{"compound": "Ag2Ru2O7 (silver ruthenium oxide)", "space_group": "Fd-3m", "method": "r2SCAN", "Curie Weiss temperature [K]": -45}
{"compound": "Nb-Cr-Mn compound Nb2CrMn3", "space_group": "R-3m", "method": "r2SCAN", "Curie Weiss temperature [K]": -1180}
{"compound": "YScIn", "space_group": "I4mm", "method": "r2SCAN", "Curie Weiss temperature [K]": 402}
{"compound": "EuMgNiH4 (europium magnesium nickel hydride)", "space_group": "P213", "method": "r2SCAN+U", "Curie Weiss temperature [K]": -0.91}